Calculated properties

Calculations on YMn8Zn3 in I41/amd with GGA-PBE yield a volume of 13.3 Å³/atom.